DFT results

* trigonal Pb3Mg3Se5Te (P3m1): HSE06 conduction-band effective mass 0.62 m_e